Q: What does r²SCAN+rVV10 give for Pb6Se5 (C2/m)?
A: The modulus of elasticity in shear is 17 GPa and the modulus of elasticity in tension is 46 GPa.